DFT results

Calculations on a surface N atom (bonded to 2 H and Si, and to Ga of the adsorbate; 0.8 Å below the adsorbate-free surface's top heavy atom) beside intact adsorbed GaEt3 on amorphous Si3N4 with NH2 and NH surface densities of 4.3 and 4.3 nm⁻², respectively (θ = 0.86 nm⁻²) with r²SCAN on r²SCAN+rVV10 geometries (remark: one small patch, and a learned potential made the glass; the surface is metastable, as it has a lower form) yield an initial-state Bader charge of N (no core hole) of -1.60 e and a Bader charge on N in the core-hole state, including the charge of the hole of -1.43 e.
Calculations on a complex of germanium at the aluminum position and a vacancy on the aluminum sublattice (Ge_{Al}–V_{Al}) in w-aluminum nitride (net charge -2 e) with DFT (r2SCAN) yield a Bader charge on a single N atom at 3.7 Å from the defect centre of -2.36 e, a Bader charge on a single Al atom at 3.8 Å from the defect centre of 2.41 e, a mean Bader charge on 2 Al atoms at 4.1 Å from the defect centre of 2.41 e and a mean Bader charge on 2 Al atoms at 4.4 Å from the defect centre of 2.42 e.
Calculations on beryllium at the gallium position (Be_{Ga}) in wurtzite gallium nitride (space group P63mc) (net charge -1 e) with DFT (r2SCAN) yield a mean Bader charge on 4 N atoms at 1.8 Å from the defect centre of -1.73 e, a mean Bader charge on 11 Ga atoms at 3.1 Å from the defect centre of 1.60 e and a Bader charge on a single N atom at 3.3 Å from the defect centre of -1.61 e.
With r²SCAN on r²SCAN+rVV10 geometries, we obtain for an N atom (in C2H8NSi; bonded to H, C and Si; accepting an H bond from O, donating an H bond to O) of the adsorbed product of the step O-SiH2(NEt2)* → O-SiH2(NHEt)* + CH2=CH2 (earlier: SiH2(NEt2)2 binds at O-H and loses NEt2 as HNEt2) on α-cristobalite SiO2(101) slab with single (Q3) silanols at a coverage of 4.9 nm⁻² (θ = 0.61 nm⁻²) (remark: the product may have lower forms) an initial-state Bader charge of N (no core hole) of -1.57 e, a Bader charge on N in the core-hole state, including the charge of the hole of -1.35 e and an increase in the adsorbate's Bader electron population with the core hole (an overestimate of the charge transfer) of 0.14.